HSE06 gives BiCaSr2O6 [R-3] a computed E_g (one spin channel) of 4.22 eV.

HSE06 gives FeCaBa2O6 [Fm-3m] a computed E_g (one spin channel) of 3.05 eV.